{"compound": "CaCl3Tl", "space_group": "Pnma", "method": "r²SCAN+rVV10", "D_calc [g/cm^3]": 4.10, "decomposition energy ΔEd (compound minus competing phases) [meV/atom]": 8, "atomization energy per atom [eV/atom]": 3.88, "observed": "CaCl3Tl (phase not stated): density = 3.77 g/cm³"}
{"compound": "Lu2NiSn6", "space_group": "Cmmm", "system": "no spin", "method": "r2SCAN meta-GGA", "D_calc [g/cm^3]": 8.86, "atomization energy per atom [eV/atom]": 4.05, "density of states at the Fermi energy [per eV per atom]": 0.313}